C at the O position in baddeleyite-type HfO2 (O site surrounded by 4 Hf atoms averaging 2.20 Å away, m_tot(q = 0) = 0 μB, m_tot(q = -1) = 1 μB) was studied in DD-r²SCAN (remark: one charge is never the lowest (negative U); a lower electronic state was found; the host also self-traps holes; such values missed their lab check), where its vertical luminescence energy for valence-band hole capture, initial defect charge -1 equals 1.13 eV.